{"compound": "tetragonal ordered ZnTe0.5S0.5", "space_group": "#115", "method": "DD-r2SCANH with spin-orbit coupling", "bandgap difference (lowest direct − fundamental, DD-r2SCANH) [eV]": 0.00}
{"compound": "rhombohedral Cd1 Ga1 Sb1 Te1", "space_group": "#160", "system": "temperature: 300, mass of: Cd, mass: 200.6", "method": "Boltzmann equation in r2SCAN+rVV10, with Cd's mass set to 200.6", "share of κ_lat due to interband phonon tunnelling at 300 K (r2SCAN, Boltzmann equation, mass substitution on one element) [%]": 0.81, "four-phonon scattering fraction for heat-carrying modes at 300 K from the Boltzmann transport equation with r2SCAN and an altered atomic mass for one element [%]": 19.6, "mean free path Λ50 at which the normalized cumulative κ_lat reaches 0.5 (r²SCAN BTE, one element's mass modified, T = 300 K) [nm]": 53.0, "κL along a at 300 K (BTE, r2SCAN, one element's mass modified) [W/m-K]": 6.42, "κL along b at 300 K (r2SCAN, phonon BTE, modified mass for one element) [W/m-K]": 6.42, "κL along c at 300 K (r2SCAN BTE, mass of one atomic species changed) [W/m-K]": 4.76}
{"compound": "tetragonal Ca2 Ge1 La1 N1 (001)", "space_group": "#123", "method": "r2SCAN", "E_surf [J m⁻²]": 0.9}
{"compound": "V8Ru", "space_group": "I4/mmm", "method": "r2SCAN with the coupling to phonons", "γ (r2SCAN, with SOC correction if any) [mJ/(mol K²)]": 53.45}